With PET-OMAD-S (machine-learned potential), we obtain for CaMgPd2Ga2 (P-3m1) a bulk modulus B0 of 66 GPa.

With GGA-PBEsol, we obtain for TiNiRu5 (P4/mmm) a bulk modulus B0 of 250 GPa.

With DFT-LDA, we obtain for MgAuIn (F-43m) a bulk modulus B0 of 80 GPa.

With HSE, we obtain for GaAl3N2P2 (Cmm2) a bulk modulus B0 of 129 GPa.